DFT results

| formula | case | theory | remark | result |
|---|---|---|---|---|
| adsorbate-free In2O3(111) in the bixbyite structure | surface In atom (bonded to 5 O, and to O of the adsorbate; 0.9 Å below the adsorbate-free surface's top heavy atom) beside intact adsorbed acetic acid, surface coverage 0.56 nm⁻² | HSE06 ΔSCF on r2SCAN+rVV10 geometries | at best metastable, as a reacted form is lower | core-level In 3d5/2 binding-energy shift (relative to the substrate's own line) -0.29 eV |
| InP(110) (clean surface) | surface In atom (bonded to 3 P, and to C of the adsorbate; level with the adsorbate-free surface's top heavy atom) beside the adsorbed product of the step InMe3 → InMe2* + Me*, surface coverage 0.68 nm⁻² | HSE06 ΔSCF on r2SCAN+rVV10 geometries | its lab check passed, but had no case like this; the product may have lower forms | core-level In 3d5/2 binding-energy shift (relative to the substrate's own line) -0.39 eV |
| bare alpha-Al2O3 (0001) | In atom (bonded to 3 Cl, and to 3 O of the surface) of intact adsorbed InCl3, surface coverage 0.73 nm⁻² | r2SCAN ΔSCF on r2SCAN+rVV10 geometries | not checked against measurements | core-level In 3d5/2 binding-energy shift (relative to In bonded to 3 Cl in gaseous InCl3) -2.06 eV; initial-state part of the In 3d5/2 shift (relative to In bonded to 3 Cl in gaseous InCl3) -0.90 eV; final-state (screening) part of the In 3d5/2 shift (relative to In bonded to 3 Cl in gaseous InCl3) -1.16 eV |